formula  symmetry  system  theory  remark  result
AlSb  F-43m  vanadium (V, which isn't a vacancy) on Al's site  r2SCAN+rVV10 with HSE06 band edges  this method missed its lab check on levels  zero-phonon line energy E_ZPL for capture of a hole by the defect with charge -1 1.22 eV; dFC (hole capture, initial charge state -1) 0.15 eV; mean phonon energy Eph for capture of a hole by the -1 charge state 23 meV; lower bound on the electron–phonon coupling strength (Huang–Rhys S) for hole capture at defect charge -1 6.4; classical hole capture barrier (q = -1) 1.89 eV; PL band width W(300 K) for hole capture by the -1 state 0.21 eV
ordered In0.25Al0.75P  P-43m, No. 215  Mg_i center, an ordered alloy  r2SCAN with HSE06 band edges  a lower state may be missing; the guest may have taken a host atom's site  zero-phonon line energy E_ZPL for capture of a hole by the defect with charge 0 2.09 eV; dFC (hole capture, initial charge state 0) 1.06 eV; PL band width W(300 K) for hole capture by the 0 state 0.56 eV
ordered Mg0.125Zn0.875Se  F-43m, No. 216  Ru_Zn center, an ordered alloy, on the 4b site with 4 Se neighbours at a mean 2.47 Å  r2SCAN with HSE06 band edges  -  zero-phonon line energy E_ZPL for capture of a hole by the defect with charge -1 1.86 eV; dFC (hole capture, initial charge state -1) 0.16 eV; PL band width W(300 K) for hole capture by the -1 state 0.22 eV
ordered Sc0.125Al0.875N  Cm, No. 8  Au_i center, an ordered alloy  r2SCAN with HSE06 band edges  a lower state may be missing  zero-phonon line energy E_ZPL for capture of a hole by the defect with charge -1 3.87 eV; dFC (hole capture, initial charge state -1) 0.84 eV; mean phonon energy Eph for capture of a hole by the -1 charge state 63 meV; lower bound on the electron–phonon coupling strength (Huang–Rhys S) for hole capture at defect charge -1 13.3; classical hole capture barrier (q = -1) 2.74 eV; PL band width W(300 K) for hole capture by the -1 state 0.59 eV
luzonite Ga0.75Al0.25As  P-43m, No. 215  Ni_i center, an ordered alloy  HSE  a lower state may be missing; this method missed its lab check on levels  zero-phonon energy for electron capture at a centre of charge +1 0.93 eV; relaxation energy for electron capture in charge state +1 0.18 eV; mean phonon energy of the q → q − 1 electron-capture transition with q = +1 27 meV; lower bound on the electron–phonon coupling strength (Huang–Rhys S) for electron capture at defect charge +1 6.7; classical NMP barrier (e⁻ capture, initial charge state +1) 0.80 eV; vertical emission energy for radiative electron capture by the +1 state 0.76 eV
zinc-blende CdTe  F-43m  Sb on Cd's site  DD-RSH-CAM  a lower state may be missing  zero-phonon line energy E_ZPL for capture of a hole by the defect with charge 0 1.53 eV; dFC (hole capture, initial charge state 0) 0.60 eV; mean phonon energy Eph for capture of a hole by the 0 charge state 9 meV; lower bound on the electron–phonon coupling strength (Huang–Rhys S) for hole capture at defect charge 0 68.6; classical hole capture barrier (q = 0) 0.37 eV; peak emission energy Eem for hole capture at charge 0 (if radiative) 0.94 eV
B-Nb2O5  C2/c  Re on Nb's site  DD-RSH-CAM  a charge may not be stable  zero-phonon line energy E_ZPL for capture of a hole by the defect with charge +1 2.96 eV; dFC (hole capture, initial charge state +1) 1.23 eV; mean phonon energy Eph for capture of a hole by the +1 charge state 83 meV; lower bound on the electron–phonon coupling strength (Huang–Rhys S) for hole capture at defect charge +1 14.8; classical hole capture barrier (q = +1) 0.60 eV; peak emission energy Eem for hole capture at charge +1 (if radiative) 1.73 eV
rutile MgF2  -  Be_Mg center  DD-RSH-CAM  -  zero-phonon energy for electron capture at a centre of charge +1 10.29 eV; relaxation energy for electron capture in charge state +1 2.40 eV; mean phonon energy of the q → q − 1 electron-capture transition with q = +1 56 meV; lower bound on the electron–phonon coupling strength (Huang–Rhys S) for electron capture at defect charge +1 42.5; classical NMP barrier (e⁻ capture, initial charge state +1) 6.48 eV; vertical emission energy for radiative electron capture by the +1 state 7.89 eV
ordered GeSe0.25S0.75  P-1, No. 2  Sb_Ge center, an ordered alloy, on the 2i site with 3 S neighbours at a mean 2.44 Å  r2SCAN+rVV10 with HSE06 band edges  this method missed its lab check on levels  zero-phonon line energy E_ZPL for capture of a hole by the defect with charge -1 0.88 eV; dFC (hole capture, initial charge state -1) 0.47 eV; mean phonon energy Eph for capture of a hole by the -1 charge state 16 meV; lower bound on the electron–phonon coupling strength (Huang–Rhys S) for hole capture at defect charge -1 28.9; classical hole capture barrier (q = -1) 0.09 eV; PL band width W(300 K) for hole capture by the -1 state 0.37 eV
galena (PbS)  Fm-3m, No. 225  Cr_Pb center  r2SCAN+rVV10 with HSE06 band edges  this method missed its lab check on levels  zero-phonon line energy E_ZPL for capture of a hole by the defect with charge 0 0.57 eV; dFC (hole capture, initial charge state 0) 0.60 eV; classical hole capture barrier (q = 0) 0.00 eV
rutile GeO2  P42/mnm  Ir on Ge's site  r2SCAN with HSE06 band edges  -  zero-phonon energy for electron capture at a centre of charge +1 2.05 eV; relaxation energy for electron capture in charge state +1 0.62 eV; mean phonon energy of the q → q − 1 electron-capture transition with q = +1 87 meV; lower bound on the electron–phonon coupling strength (Huang–Rhys S) for electron capture at defect charge +1 7.1; classical NMP barrier (e⁻ capture, initial charge state +1) 0.83 eV; free-to-bound emission linewidth at room temperature (electron capture in charge state +1) 0.56 eV
zinc-blende BAs  -  Ag_B center  HSE  -  zero-phonon energy for electron capture at a centre of charge 0 1.00 eV; relaxation energy for electron capture in charge state 0 0.13 eV; mean phonon energy of the q → q − 1 electron-capture transition with q = 0 64 meV; lower bound on the electron–phonon coupling strength (Huang–Rhys S) for electron capture at defect charge 0 2.0; classical NMP barrier (e⁻ capture, initial charge state 0) 1.44 eV; vertical emission energy for radiative electron capture by the 0 state 0.87 eV
rhombohedral AlLaO3  -  Ru_i center  HSE  a lower state may be missing; this method missed its lab check on levels  zero-phonon line energy E_ZPL for capture of a hole by the defect with charge 0 2.95 eV; dFC (hole capture, initial charge state 0) 0.93 eV; mean phonon energy Eph for capture of a hole by the 0 charge state 74 meV; lower bound on the electron–phonon coupling strength (Huang–Rhys S) for hole capture at defect charge 0 12.5; classical hole capture barrier (q = 0) 1.11 eV; peak emission energy Eem for hole capture at charge 0 (if radiative) 2.03 eV
rhombohedral TiBaO3  R3m, No. 160  Ni_i center  DD-RSH-CAM  a lower state may be missing; this method missed its lab check on levels  zero-phonon line energy E_ZPL for capture of a hole by the defect with charge +1 3.33 eV; dFC (hole capture, initial charge state +1) 1.63 eV; mean phonon energy Eph for capture of a hole by the +1 charge state 64 meV; lower bound on the electron–phonon coupling strength (Huang–Rhys S) for hole capture at defect charge +1 25.3; classical hole capture barrier (q = +1) 0.44 eV; peak emission energy Eem for hole capture at charge +1 (if radiative) 1.69 eV
ordered Mg0.5Zn0.5O  Pmc21, No. 26  Nb_Mg center, an ordered alloy  HSE  a less sure level  zero-phonon line energy E_ZPL for capture of a hole by the defect with charge +2 2.48 eV; dFC (hole capture, initial charge state +2) 1.30 eV; mean phonon energy Eph for capture of a hole by the +2 charge state 74 meV; lower bound on the electron–phonon coupling strength (Huang–Rhys S) for hole capture at defect charge +2 17.7; classical hole capture barrier (q = +2) 0.27 eV; peak emission energy Eem for hole capture at charge +2 (if radiative) 1.18 eV
zinc-blende CdS  F-43m  Rh on Cd's site  HSE  -  zero-phonon energy for electron capture at a centre of charge +1 1.65 eV; relaxation energy for electron capture in charge state +1 0.47 eV; mean phonon energy of the q → q − 1 electron-capture transition with q = +1 34 meV; lower bound on the electron–phonon coupling strength (Huang–Rhys S) for electron capture at defect charge +1 13.6; classical NMP barrier (e⁻ capture, initial charge state +1) 0.73 eV; vertical emission energy for radiative electron capture by the +1 state 1.18 eV
ordered Ga0.25Al0.75P  P-43m, No. 215  Nb_Al center, an ordered alloy  r2SCAN with HSE06 band edges  -  zero-phonon energy for electron capture at a centre of charge +1 1.28 eV; relaxation energy for electron capture in charge state +1 0.14 eV; mean phonon energy of the q → q − 1 electron-capture transition with q = +1 43 meV; lower bound on the electron–phonon coupling strength (Huang–Rhys S) for electron capture at defect charge +1 3.2; classical NMP barrier (e⁻ capture, initial charge state +1) 2.38 eV; free-to-bound emission linewidth at room temperature (electron capture in charge state +1) 0.22 eV
ferroelectric TaLiO3  R3c, No. 161  Pb_Li center  r2SCAN with HSE06 band edges  -  zero-phonon energy for electron capture at a centre of charge +3 2.73 eV; relaxation energy for electron capture in charge state +3 1.30 eV; mean phonon energy of the q → q − 1 electron-capture transition with q = +3 65 meV; lower bound on the electron–phonon coupling strength (Huang–Rhys S) for electron capture at defect charge +3 19.9; classical NMP barrier (e⁻ capture, initial charge state +3) 0.39 eV; free-to-bound emission linewidth at room temperature (electron capture in charge state +3) 0.74 eV
ordered Mg0.25Zn0.75Se  P-43m, No. 215  C_i center, an ordered alloy  DD-RSH-CAM  a lower state may be missing; this method missed its lab check on levels  zero-phonon energy for electron capture at a centre of charge +1 1.72 eV; relaxation energy for electron capture in charge state +1 2.20 eV
bixbyite Sc2O3  -  Co_i center  HSE  a lower state may be missing; this method missed its lab check on levels  zero-phonon energy for electron capture at a centre of charge +2 2.96 eV; relaxation energy for electron capture in charge state +2 0.94 eV; mean phonon energy of the q → q − 1 electron-capture transition with q = +2 70 meV; lower bound on the electron–phonon coupling strength (Huang–Rhys S) for electron capture at defect charge +2 13.4; classical NMP barrier (e⁻ capture, initial charge state +2) 1.10 eV; vertical emission energy for radiative electron capture by the +2 state 2.03 eV
Si2CN4  Aea2, No. 41  Na_Si center  DD-RSH-CAM  -  zero-phonon energy for electron capture at a centre of charge -2 3.84 eV; relaxation energy for electron capture in charge state -2 1.22 eV; mean phonon energy of the q → q − 1 electron-capture transition with q = -2 106 meV; lower bound on the electron–phonon coupling strength (Huang–Rhys S) for electron capture at defect charge -2 11.5; classical NMP barrier (e⁻ capture, initial charge state -2) 1.40 eV; vertical emission energy for radiative electron capture by the -2 state 2.62 eV
zircon-type ZrSiO4  -  W_Zr center  r2SCAN with HSE06 band edges  -  zero-phonon energy for electron capture at a centre of charge +2 3.77 eV; relaxation energy for electron capture in charge state +2 0.84 eV; mean phonon energy of the q → q − 1 electron-capture transition with q = +2 102 meV; lower bound on the electron–phonon coupling strength (Huang–Rhys S) for electron capture at defect charge +2 8.2; classical NMP barrier (e⁻ capture, initial charge state +2) 2.54 eV; free-to-bound emission linewidth at room temperature (electron capture in charge state +2) 0.70 eV
rhombohedral Bi2Te3  R-3m, No. 166  Ta_Bi center  r2SCAN+rVV10 with HSE06 band edges  a charge may not be stable; this method missed its lab check on levels  zero-phonon line energy E_ZPL for capture of a hole by the defect with charge +1 0.59 eV; dFC (hole capture, initial charge state +1) 0.12 eV; PL band width W(300 K) for hole capture by the +1 state 0.19 eV
Pb2ZrTiO6  R3m  Ag on Ti's site  r2SCAN with HSE06 band edges  a charge may not be stable  zero-phonon energy for electron capture at a centre of charge -2 2.26 eV; relaxation energy for electron capture in charge state -2 1.12 eV; mean phonon energy of the q → q − 1 electron-capture transition with q = -2 46 meV; classical NMP barrier (e⁻ capture, initial charge state -2) 0.29 eV; free-to-bound emission linewidth at room temperature (electron capture in charge state -2) 0.64 eV
ZnTe  F-43m  Bi on Zn's site  r2SCAN+rVV10 with HSE06 band edges  -  zero-phonon line energy E_ZPL for capture of a hole by the defect with charge 0 1.50 eV; dFC (hole capture, initial charge state 0) 0.47 eV; mean phonon energy Eph for capture of a hole by the 0 charge state 9 meV; lower bound on the electron–phonon coupling strength (Huang–Rhys S) for hole capture at defect charge 0 52.2; classical hole capture barrier (q = 0) 0.58 eV; PL band width W(300 K) for hole capture by the 0 state 0.37 eV
ordered AlSb0.125As0.875  F-43m, No. 216  vanadium at the aluminum position, an ordered alloy, on the 16e site with 3 As + 1 Sb neighbours at a mean 2.49 Å  DD-RSH-CAM  this method missed its lab check on levels  zero-phonon line energy E_ZPL for capture of a hole by the defect with charge -1 1.35 eV; dFC (hole capture, initial charge state -1) 0.24 eV; mean phonon energy Eph for capture of a hole by the -1 charge state 30 meV; lower bound on the electron–phonon coupling strength (Huang–Rhys S) for hole capture at defect charge -1 8.0; classical hole capture barrier (q = -1) 1.30 eV; peak emission energy Eem for hole capture at charge -1 (if radiative) 1.11 eV
ordered Hf0.5Zr0.5O2  P-1, No. 2  Mn_Zr center, an ordered alloy  r2SCAN with HSE06 band edges  this method missed its lab check on levels  zero-phonon line energy E_ZPL for capture of a hole by the defect with charge -2 3.01 eV; dFC (hole capture, initial charge state -2) 1.11 eV; mean phonon energy Eph for capture of a hole by the -2 charge state 56 meV; lower bound on the electron–phonon coupling strength (Huang–Rhys S) for hole capture at defect charge -2 19.8; classical hole capture barrier (q = -2) 0.82 eV; PL band width W(300 K) for hole capture by the -2 state 0.66 eV
Aurivillius-phase Ta2Bi2SrO9  Cmc21, No. 36  Mn_Bi center  HSE  this method missed its lab check on levels  zero-phonon line energy E_ZPL for capture of a hole by the defect with charge -1 2.45 eV; dFC (hole capture, initial charge state -1) 2.18 eV; mean phonon energy Eph for capture of a hole by the -1 charge state 39 meV; classical hole capture barrier (q = -1) 0.01 eV
ordered ZnSe0.25S0.75  P-43m, No. 215  Pd_i center, an ordered alloy  DD-RSH-CAM  a lower state may be missing; this method missed its lab check on levels  zero-phonon energy for electron capture at a centre of charge +1 2.20 eV; relaxation energy for electron capture in charge state +1 0.72 eV; vertical emission energy for radiative electron capture by the +1 state 1.48 eV; free-to-bound emission linewidth at room temperature (electron capture in charge state +1) 0.46 eV
Ga3AlP4  P-43m  H on P's site, an ordered alloy  r2SCAN with HSE06 band edges  -  zero-phonon energy for electron capture at a centre of charge +2 1.22 eV; relaxation energy for electron capture in charge state +2 0.47 eV; mean phonon energy of the q → q − 1 electron-capture transition with q = +2 29 meV; lower bound on the electron–phonon coupling strength (Huang–Rhys S) for electron capture at defect charge +2 16.1; classical NMP barrier (e⁻ capture, initial charge state +2) 0.29 eV; free-to-bound emission linewidth at room temperature (electron capture in charge state +2) 0.39 eV
ordered Mg0.75Cd0.25Te  P-43m, No. 215  Ru_i center, an ordered alloy  r2SCAN+rVV10 with HSE06 band edges  a lower state may be missing  zero-phonon line energy E_ZPL for capture of a hole by the defect with charge 0 1.56 eV; dFC (hole capture, initial charge state 0) 0.51 eV; PL band width W(300 K) for hole capture by the 0 state 0.39 eV
HfSiO4  I41/amd  K on Si's site  r2SCAN with HSE06 band edges + a polaron self-interaction correction  a charge may not be stable  zero-phonon energy for electron capture at a centre of charge -2 3.78 eV; relaxation energy for electron capture in charge state -2 1.55 eV; mean phonon energy of the q → q − 1 electron-capture transition with q = -2 79 meV; lower bound on the electron–phonon coupling strength (Huang–Rhys S) for electron capture at defect charge -2 19.5; classical NMP barrier (e⁻ capture, initial charge state -2) 0.80 eV; free-to-bound emission linewidth at room temperature (electron capture in charge state -2) 0.87 eV